When a (11-20)-oriented surface of RuO3 (space group P6322, no. 182) (film 7.1 angstroms in thickness) is calculated with HSE12 (remark: doubtful), the CBM depth below vacuum is 7.05 eV.
We ran PBEsol on a (100)-oriented surface of RaBe2P2 (space group I4/mmm, no. 139) (film 7.5 angstroms in thickness) and found that its CBM depth below vacuum is 3.84 eV.